Q: What does PET-OMAD-S (machine-learned potential) give for Y3PSb2 (space group C2/m)?
A: The volume is 26.2 Å³ per atom.

Q: What does r²SCAN give for a neutral Ti vacancy in Ti4As3 (space group I-43d) (28-atom cell, As-rich)?
A: The formation energy is -0.38 eV.

Q: What does HSE06 give for the (001) surface of Rh5Ni4 (space group I4/mmm) (7.3 Å film)?
A: The density of states within about 0.2 eV of the Fermi level is 0.351 states/eV per atom, the spin polarisation near the Fermi level is -8.18 % and the largest spin moment on one atom is 1.271 μB.

Task: estimate the GGA-PBEsol result for a neutral Mo vacancy in Rh2Mo (space group Cmcm) (36-atom host supercell, Rh-rich regime).
Answer: formation energy 2.93 eV

Q: What does GGA-PBEsol give for double perovskite barium holmium niobate?
A: The largest spin moment on one atom is 3.837 μB.

Task: estimate the PBEsol+DMFT result for Ag5Pt3Ni (space group Imm2).
Answer: largest lasting moment of a d shell in the paramagnet 0.535 μB, largest instantaneous moment of a d shell 1.038 μB and mass enhancement of the quasiparticles 1.473

Q: What does r²SCAN give for neutral interstitial Ga in GaAuZr4 (space group P4/mcc) (24-atom supercell, referenced to the pure elements)?
A: The formation energy is 1.33 eV.

Q: What does AM05 give for a Zn atom occupying a Ge lattice site in V6GeSb (space group Pm-3) (site fraction 1/4) (remark: doubtful: it includes the strain energy of another functional's geometry)?
A: The substitution energy is 1.83 eV.

Q: What does HSE06 give for the (100) surface plane of TiSr2O3F2 (space group P4/nmm) (film thickness 7.5 Å)?
A: The electron affinity is 1.58 eV.

Task: estimate the r²SCAN result for the (11-20) surface of CoAu3Al6 (space group P3m1) (6.3 Å film) (remark: doubtful).
Answer: density of states within about 0.2 eV of the Fermi level 0.421 states/eV per atom

Task: estimate the r²SCAN result for GaIn2Pd2 (space group Cm).
Answer: volume 18.9 Å³ per atom

Q: What does HSE06 give for Cu2Sr3BaAs2O2 (space group Pm)?
A: The bulk modulus is 57 GPa.